Simulation summary

Crystal, Case, Functional, Remark, Quadrupole coupling eQVzz/h of ⁹¹Zr [MHz], Field-gradient asymmetry η, Net spin on the atom (in its Voronoi cell) [electrons], Net s spin on the atom (in its PAW sphere) [electrons], Net p spin on the atom (in its PAW sphere) [electrons], Net d spin on the atom (in its PAW sphere) [electrons]
baddeleyite (zirconia), "Sr substitutional on Zr, charge -1, spin 1/2, about C1 symmetry, nucleus: Zr with 7 O at 2.03 to 2.44 Å, 2.04 Å from the atom with the most spin", hybrid DFT (HSE06), this charge is never the stable one, 28.6, 0.47, -0.018, -0.003, -0.001, -0.013